Simulation summary

HSE06 hybrid DFT gives a sheet of In2SeS an ionization energy of 6.66 eV. HISS gives a (111) film of WMo (about 7 Å thick, with Ta for the outermost W) a work function of 3.65 eV. HSE06 hybrid DFT gives a neutral molybdenum vacancy defect in Mo2WTa (P4/mmm) (supercell size: 32 atoms, reference: pure elements) (remark: doubtful: it includes the strain energy of another functional's geometry) a defect formation energy of 4.36 eV. HSE06+D3 gives an ultrathin sheet of YI3 (R-3) (number of layers: 1) a theoretical smallest direct gap of 4.138 eV. HSE06 hybrid DFT gives Cs4KNaAs2 (P-6m2) a density of 3.601 g/cm³, a mean distance to the nearest neighbour of 3.576 Å, a lattice constant a of 5.741 Å, a lattice constant c of 12.01 Å and a mean distance from Cs to its 11 nearest neighbours of 3.891 Å. rVV10 gives Sn2GeCl8 (P21/c) a hole mass (harmonic mean over directions) of 1.384 m_e, a shear modulus (Hill average) of 7.50 GPa, a Young's modulus (Hill average) of 20.09 GPa, a highest zone-centre vibration of the computed cell of 272.2 cm⁻¹, an energy of mixing from Sn3Cl8 and Ge3Cl8 in the P21/c structure of 24.00 meV/atom and a Poisson's ratio (Hill average) of 0.339. HSEsol+SOC gives a (11-20) film of BaSrCu2Si2 (about 8 Å thick) a theoretical band gap of 0.00 eV. DFT-LDA gives the (11-20) surface of IrMgRbCl6 (P312) (12.5 Å slab) a theoretical band gap of 0.78 eV. PET-MAD-S 1.6 (machine-learned potential) gives the (110) surface of SnAuLa (F-43m) (4.9 Å slab) a surface energy of 1.01 J/m2. HSE12s predicts that a neutral native fluorine interstitial in CrMgF6 (P312) (calculated in a cell of 24 atoms) (remark: doubtful) has a theoretical widest gap near the Fermi level of 4.035 eV. HISS+SOC predicts that the (11-20) surface of IrKS2 (R3m) (16.6 Å slab) has an electron affinity of 2.28 eV. DFT-LDA predicts that a neutral Ni-on-Cu antisite in RuNiCu (P3m1) (27-atom cell, from the pure elements) (remark: doubtful: it includes the strain energy of another functional's geometry) has a defect formation energy of -0.01 eV. HSE06 hybrid DFT predicts that the (11-20) surface of TiCdInCl6 (P312) (9.9 Å slab) has a largest spin moment on one atom of 0.870 μB. GGA-PBEsol predicts that the (100) surface of Co5Ta (Cmmm) (7.1 Å slab) has a work function of 4.63 eV. r2SCAN+SOC predicts that gallium substituting for germanium in Ni3BaGe2 (P63/mmc) (1/12 substitution) (remark: doubtful: it includes the strain energy of another functional's geometry) has a substitution energy of 0.29 eV. DFT-LDA predicts that gallium substituting for silicon in Cs2SiF6 (Fm-3m) (1/4 substitution) has a net spin moment of the cell of 0.998 μB and a largest spin moment on one atom of 0.122 μB. r2SCAN meta-GGA gives PdPt4Fe5 (P4/mmm) a density of states within about 0.2 eV of the Fermi level of 0.609 states/eV per atom, a spin polarisation near the Fermi level of -57.09 % and a largest spin moment on one atom of 3.288 μB. GGA-PBEsol gives Ga substituting for In in CaZnIn (Pnma) (1 in 8) a substitution energy of -0.05 eV. GGA-PBEsol predicts that V8Ni7Rh (Imm2) has an energy of formation of -0.15 eV/atom. GGA-PBEsol predicts that fluorine substituting for oxygen (site 4 of 5) in Mo2ULi2O10 (P-1) (F doping level: 5%) has a net spin moment of the cell of 1 μB and a largest spin moment on one atom of 0.213 μB. SevenNet-0 (machine-learned potential) predicts that a neutral boron vacancy defect in CuPd3SrB (P6/mmm) (supercell size: 36 atoms, reference: pure elements) has a defect formation energy of 0.82 eV. r2SCAN meta-GGA gives the (100) surface of Mo4W5 (C2/m) (4.7 Å slab) a surface energy of 4.01 J/m2. HSE06 hybrid DFT gives a neutral iron-on-nickel antisite defect (site 2 of 2) in Ni6RhFe (P-6m2) (supercell size: 24 atoms, reference: pure elements) (remark: doubtful: it includes the strain energy of another functional's geometry) a defect formation energy of -0.51 eV. GGA-PBEsol gives AuCuNi5Ir (Immm) an energy of mixing from IrNi5Cu2 and IrNi5Au2 in the Immm structure of 4.333 meV/atom. HSE06 hybrid DFT gives ZrCdTlF7 (Cmcm) a theoretical widest gap near the Fermi level of 6.456 eV and a theoretical gap between filled and empty levels of 6.456 eV. PBEsol+D3 gives an ultrathin sheet of Ag2TeI6 (P-31m) (2 layers thick) an electron affinity of 4.42 eV. GGA-PBEsol predicts that Ca substituting for In in InSb (P3m1) (1 in 18) has a lattice constant a of 4.613 Å, a lattice constant c of 7.618 Å, a mean distance from the doped site to its 4 nearest neighbours of 2.999 Å and a change in volume per atom of 1.148 %. mBEEF gives a (110) film of HfPt2Au (about 12 Å thick, with Cu for the outermost Au) a theoretical band gap of 0.00 eV. AM05 gives niobium on a lattice site in α-Sn (1/32 substitution) (remark: doubtful: it includes the strain energy of another functional's geometry) a substitution energy of 3.50 eV. r2SCAN meta-GGA gives the (010) surface of double perovskite TaYSr2O6 (5.9 Å slab) an electron affinity of 1.54 eV. WC predicts that ordered Ga0.5Al0.5P0.25Sb0.25As0.5 (Pm) has a mean electron mass of 0.15 m_e. TM gives a neutral lanthanum-on-zirconium antisite defect (site 2 of 2) in Zr3La4O12 (R-3) (calculated in a cell of 38 atoms) a net spin moment of the cell of 1 μB and a largest spin moment on one atom of 0.233 μB.